Simulation summary

Within PBEsol, CaLa2P in R-3m is found to have a bulk modulus of 25 GPa.
Within PET-OMat-S (machine-learned potential), SnMoO4 in I4_1md (remark: not the ground state) is found to have a bulk modulus of 194 GPa.